{"formula": "FePd3", "sg": "No. 139", "xc": "PBEsol", "remark": "without LO-TO splitting", "top optical phonon [cm-1]": 226}
{"formula": "Li2ZnSnTe4", "sg": "No. 121", "xc": "PBEsol", "remark": "doubtful", "mean electron mass [m_e]": 0.21}
{"formula": "NaMgBN2", "sg": "No. 119", "case": "-2.25% strain applied along the [001] axis", "xc": "PBEsol", "static permittivity": 6}
{"formula": "ordered TaSi1.5Ge0.5C2", "sg": "No. 160", "case": "at a pressure of 6 GPa", "xc": "LAK", "calculated band gap [eV]": 0.0}
{"formula": "V2NP", "sg": "No. 194", "xc": "r²SCAN", "volume [Å³/atom]": 11}
{"formula": "TaPt", "sg": "Cmcm", "xc": "PBEsol", "density of states within about 0.2 eV of the Fermi level [states/eV per atom]": 0.896, "mean Fermi velocity [10⁵ m/s]": 3.579, "shear modulus (Hill average) [GPa]": 62.77, "Young's modulus (Hill average) [GPa]": 174.2, "Poisson's ratio (Hill average)": 0.387, "longitudinal speed of sound in a polycrystal [km/s]": 4.222}
{"formula": "MgCd2ZnSO3", "sg": "No. 6", "case": "+1.6% [010] uniaxial strain, lateral dimensions fixed", "xc": "HSE06", "lowest optical phonon at the zone centre (negative if imaginary) [cm⁻¹]": 68.21}
{"formula": "In2GaP3", "sg": "No. 36", "xc": "PET-MAD-S 1.6 (machine-learned potential)", "energy of formation [eV/atom]": -0.4}
{"formula": "TaCoNi", "sg": "No. 74", "xc": "HSE06", "calculated band gap [eV]": 0.0}
{"formula": "Al2PAs", "sg": "R-3m", "xc": "LDA", "remark": "without LO-TO splitting", "top optical phonon [cm-1]": 352}
{"formula": "Ba2ScO4", "sg": "No. 139", "xc": "HSEsol", "volume [Å³/atom]": 16}
{"formula": "CoNiGa2", "sg": "No. 123", "xc": "HSE06", "net moment [μB/atom]": 0.4}
{"formula": "CrAuTe4", "sg": "P2/m", "xc": "PBEsol", "remark": "not the ground state", "energy of formation [eV/atom]": -0.1}
{"formula": "Rh2PtCu3", "sg": "No. 38", "xc": "SOGGA11", "energy of formation [eV/atom]": 0.0}
{"formula": "Au3Zn", "sg": "Cmmm", "case": "on the lattice of Au3Ag", "xc": "optB88-vdW", "remark": "doubtful", "mean Fermi velocity [10⁵ m/s]": 10.46}
{"formula": "ZnInGaHfN4", "sg": "Pm", "xc": "r²SCAN", "mean distance from the Hf site to its 4 nearest neighbours [Å]": 2.049}